a-Si3N4 surface (4.3 NH2 nm⁻², 4.3 NH nm⁻²), band of the N-H stretch of hydrogen-bonded NH bonded to two Si (one mode per cell) at the reacting site before the step N-H* + Hf(NMe2)4 → N-Hf(NMe2)3* + HNMe2, A_cell = 1.2 nm²; r²SCAN+rVV10 (remark: such values missed their lab check in r2SCAN+rVV10; one small patch, and a learned potential made the glass; rough for a hydrogen-bonded group); anharmonic wavenumber ν̃_anh (Morse approximation): 3259 cm⁻¹